{"formula": "free-standing (001) slab of polar orthorhombic (Pca21) HfO2 with 6 cation layers", "case": "polar axis c, with 2 × (O added as a peroxide) on each face per 26 Å² cell, faces named by its polarization as cut", "xc": "PBEsol on r²SCAN+rVV10 geometries", "remark": "not checked against measurements; the film left that phase as it relaxed, and what it became depends on the search; rough, as the bare film leaves this phase", "energy change from the bare film (per O added as a peroxide, taking up O2, negative if favorable) [eV]": 0.215}
{"formula": "free-standing (011) slab of polar orthorhombic (Pca21) ZrO2 with 8 cation layers", "case": "P along c, adsorption of 1 OH⁻ on the P+ surface and 1 H⁺ on the P− surface per 38 Å²", "xc": "HSE06 on r²SCAN+rVV10 geometries", "remark": "not checked against measurements; rough, as the bare film leaves this phase", "energy change from the bare film (per pair of charges put on the faces, taking up H2O, negative if favorable) [eV]": -0.554}
{"formula": "free-standing (001) slab of polar orthorhombic (Pca21) Hf0.5Zr0.5O2 with 6 cation layers", "case": "HCl coverage of 1 per 26 Å² on each side, polar axis along [001], Hf and Zr on alternating planes, faces identified by the as-cut polarization", "xc": "one-shot HSE06 on r²SCAN+rVV10 orbitals and geometries", "remark": "not checked against measurements; the film left that phase as it relaxed, and what it became depends on the search; rough, as the bare film leaves this phase", "energy change from the bare film (per HCl taken up, negative if favorable) [eV]": -1.358}